formula	system	theory	remark	binding energy relative to interstitial F 7.0 Å into amorphous InGaZnO4, bound positive, Fermi level at the amorphous InGaZnO4 valence band edge [eV]	fluorine binding energy with respect to interstitial F 7.0 Å into amorphous InGaZnO4 (positive = bound), Fermi level in the middle of the amorphous InGaZnO4 band gap [eV]	F binding energy relative to interstitial F 7.0 Å into a-InGaZnO4, positive if bound, E_F at the CBM of a-InGaZnO4 [eV]
V_O with added F near the a-SiO2/a-InGaZnO4 interface (model 2)	6.4 Å deep in a-InGaZnO4, measured from interface 2	DFT (r2SCAN)	one site in one model; includes a wider rearrangement of the stack; a lower structure may be missing; not checked against measurements	0.58	1.12	1.12